formula & space group & system & measured & functional & remark & result \\
\hline
manganese diselenide & Pa-3 & - & MnSe2 (P-3m1): saturation moment per atom = 1.3 μB (monolayer, film, approximate, MBE-grown on GaSe-seeded GaAs) & PBEsol & - & magnetization M 0.3 μB/atom \\
TiVO₄ & Cm & +1% strain applied along the [010] axis & - & PBE & - & maximum atom-resolved spin moment 0.992 μ_B; ΔE vs. the undeformed cell 0.765 meV atom⁻¹; axial stress under uniaxial loading (tensile positive) 2.262 GPa \\
MnFePt₆ & P4/mmm & (100) plane strained biaxially by +1.5% & - & r²SCAN & doubtful & spin polarization around the Fermi energy 8.37 % \\
rock-salt magnesium selenide & Fm-3m & +2.4% biaxial strain parallel to (111), zero out-of-plane strain & unstrained MgSe (zinc blende, F-43m): band gap = 4.05 eV (300 K) & PBE+D4 & - & calculated min. direct gap 1.951 eV \\